3C-SiC (space group F-43m), Be(Si) defect, 3C polytype, charge 0, spin 1, about C2v symmetry, nucleus: Be with 2 C at 1.78 to 1.79 Å, part of the defect, 2.11 Å from the atom with the most spin by HSE06 → principal ⁹Be hyperfine coupling smallest in magnitude 4.00 MHz, intermediate-magnitude principal ⁹Be hyperfine value 4.23 MHz, largest in absolute value of the three ⁹Be principal hyperfine couplings 6.72 MHz